amorphous-phase ZrO2, reaction Zr-O + H2S → Zr-SH + H-O of one molecule with one Zr-O bond, at one 2.13 Å bond picked as typical, with the attacked Zr bonded to 7 O, and the leaving O to 3 Zr at angles of 123° and 127° to the bond
functional: r²SCAN+rVV10
remark: a learned potential made the glass; other bonds change too; the molecule splits at another bond first; the attacked bond doesn't fully break
reaction-energy zero-point correction ΔZPE (free gas and pristine glass as reference): 0.17 eV

the reactant complex of the gas-phase protolysis Co(acac)2 + HN(CH3)2 → Co(N(CH3)2)(acac) + Hacac, quartet; Hacac: acetylacetone (enol), acac: acetylacetonate
functional: ωB97X-D3(BJ)
Co-O bond length (bond that breaks during the reaction): 1.99 angstrom
Co-O Mayer bond order (bond broken by the reaction): 0.84
H-N bond length (bond that breaks during the reaction): 1.02 angstrom
H-N Mayer bond order (bond broken by the reaction): 0.95
Co–N separation for the bond created by the reaction: 2.13 angstrom
MBO of the Co–N bond that forms in the reaction: 0.36

layered hexagonal (held flat) AlN with Sr on 8.33% of the cation sites and Hf on 8.33% of the cation sites, stress-free, one quasi-random Al40Sr4Hf4N48 cell
functional: DFT-LDA
remark: not checked against measurements
energy relative to the wurtzite phase: 217.1 meV per formula unit

an extra B atom in amorphous Ta36Si14N50, in one cell, at the highest saddle of the easiest endless path, with nearby atoms N 1.42, Si 1.94, Si 2.14, Ta 2.51, Ta 2.96 Å away
functional: r2SCAN meta-GGA
remark: a learned potential made the glass; no mode is imaginary here, as the unstable one also moves the host
vibration frequency of the softest of the three boron modes in a static host: 217 cm⁻¹
partial-Hessian vibrational frequency (only the B atom displaced, middle of three modes): 438 cm⁻¹
ν_max of the three B modes (host fixed): 962 cm⁻¹

bare (-111) surface of monoclinic HfO2, band of the antisymmetric N-C stretch of CH3 bonded to N (mixed with the rock of CH3 bonded to N; one mode per cell) at the reacting site after the step SiMe3(NMe2) → SiMe3* + NMe2*, 1.3 nm² cell
functional: DFT (PBEsol)
remark: not checked against measurements; the product may have lower forms
surface-normal component of the infrared intensity per cell: 0.3 km/mol

amorphous In-Ga-O with In:Ga = 1:1, O atom (bonded to 2 In and 1 Ga; 3.55 Å from the defect) at an O vacancy (charge +2; the missing O was bonded to 1 In and 3 Ga; nearest metals Ga at 2.2 Å, Ga at 2.3 Å, Ga at 2.3 Å, In at 2.7 Å and Ga at 3.0 Å)
functional: r2SCAN meta-GGA
remark: not checked against measurements; a learned potential made the glass; without the cell's charged background, about 0.2 eV higher per unit of positive charge; with the core hole its sign may differ
initial-state O 1s core-level binding energy shift relative to the O average in the defect-free film: -0.15 eV
initial-state O 1s core-level shift (CLS) from the same atom's binding energy in the pristine structure: 0.28 eV

amorphous In-Ga-O with In:Ga = 1:5, O atom (bonded to 1 In and 2 Ga; 2.90 Å from the defect) at an O vacancy holding one H (charge -1; as H on metal; the missing O was bonded to 1 In and 2 Ga; nearest metals Ga at 1.4 Å, Ga at 1.6 Å, In at 2.4 Å, Ga at 2.8 Å and Ga at 3.4 Å)
functional: HSE06 on r²SCAN geometries
remark: such values missed their lab check; a learned potential made the glass; metals trap two of the electrons, and in HSE06 such forms are almost never as stable as charge +1
oxygen-17 quadrupolar coupling C_Q: 6.17 MHz

H/Ge(100)-(2×1) with H-Ge-Ge-H dimers, etch step (*Ge)2(*GeH)Ge• + SF4(g) → (*Ge)2(*GeH)GeF + SF3(g) (the dangling bond taking F from SF4), 1.28 nm² cell
functional: transition-state theory on r²SCAN+rVV10
remark: this method missed its lab check on barriers; semilocal DFT tends to lower or remove radicals' barriers
log₁₀[r(1 Torr, 25 °C)/s⁻¹] for reaction from the gas phase (r per free site): 1.8
log₁₀[r(1 Torr, 250 °C)/s⁻¹] for reaction from the gas phase (r per free site): 1.8
log₁₀[r(1 Torr, 600 °C)/s⁻¹] for reaction from the gas phase (r per free site): 2.1
log10 of the rate constant in s⁻¹ for passage from the adsorbed state through the TS at 25 °C: 4.9
log10 of the rate constant in s⁻¹ for passage from the adsorbed state through the TS at 250 °C: 8.3
log10 of the rate constant in s⁻¹ for passage from the adsorbed state through the TS at 600 °C: 10.2